First-principles data

B4PAsSb2 (R3m) was studied in PET-MAD-S 1.6 (machine-learned potential), where its shear modulus (Hill average) equals 100.5 GPa, its Young's modulus (Hill average) equals 238.1 GPa, its elastic constant C11 equals 267.2 GPa, its elastic constant C12 equals 62.82 GPa, its elastic constant C13 equals 41.03 GPa and its elastic constant C33 equals 308.5 GPa.

PdFeCu3Ni2 (P1) was studied in MACE-MPA-0 (machine-learned potential), where its shear modulus (Hill average) equals 60.25 GPa, its Young's modulus (Hill average) equals 160.5 GPa, its highest zone-centre vibration of the computed cell equals 226.7 cm⁻¹, its energy of mixing from PdCu4Ni2 and PdFe4Ni2 in the P-1 structure equals 2.810 meV/atom, its Poisson's ratio (Hill average) equals 0.332 and its longitudinal speed of sound in a polycrystal equals 5.133 km/s.